DFT results

Calculations on K3TiS3 [C2/m] with r²SCAN yield a shear modulus of 10 GPa and a Young's modulus of 26 GPa.
Calculations on B3Ir2 [P63/mmc, #194] with r²SCAN yield a shear modulus of 112 GPa and a Young's modulus of 298 GPa.
Calculations on cubic BaF2 [Fm-3m, #225] with r2SCAN+rVV10 yield a shear modulus of 26 GPa and a Young's modulus of 68 GPa. Measurements on BaF2 (Fm-3m) find a shear modulus of 25.1 GPa (fluorite) and a Young's modulus of 65.8 GPa.
Calculations on SnTi2 [P-62m, #189] with r²SCAN yield a shear modulus of 42 GPa and a Young's modulus of 112 GPa.
With r2SCAN+rVV10, we obtain for ordered MgSe0.5S0.5 [P-4m2, #115] a shear modulus of 19 GPa and a Young's modulus of 51 GPa.
With r2SCAN+rVV10, we obtain for warwickite-type BGaMgO4 a shear modulus of 83 GPa and a Young's modulus of 214 GPa.
With r2SCAN+U, we obtain for O32V25 [P1, #1] a shear modulus of 88 GPa and a Young's modulus of 227 GPa.
Calculations on Re4Ti5W [R-3m, #166] with r²SCAN yield a shear modulus of 54 GPa and a Young's modulus of 151 GPa.
With r2SCAN+rVV10, we obtain for CrB-type HfAl [Cmcm] a shear modulus of 83 GPa and a Young's modulus of 205 GPa.
Calculations on ordered Hg0.5Zn0.5Te [P-4m2, #115] with r2SCAN+rVV10 yield a shear modulus of 18 GPa and a Young's modulus of 48 GPa.
Calculations on ordered Mg0.2Cd0.8S [P3m1, #156] with r²SCAN yield a shear modulus of 18 GPa and a Young's modulus of 48 GPa.
With r2SCAN+U, we obtain for Fe2O5Ti [C2/c, #15] a shear modulus of 89 GPa and a Young's modulus of 233 GPa.